DFT results

Ca₂CdCuO₄ in Cmmm | AM05 (remark: doubtful: it includes the strain energy of another functional's geometry) | energy of mixing ΔE_mix (reference states: CaCuO₂ and CaCdO₂, both in space group P4/mmm): -9.901 meV per atom
Ca₄Cd₃CuO₈ in I4/mmm | r2SCAN (remark: doubtful: the cell and its end members may not have kept one structure) | energy of mixing ΔE_mix (reference states: CaCuO₂ and CaCdO₂, both in space group P4/mmm): 15.23 meV per atom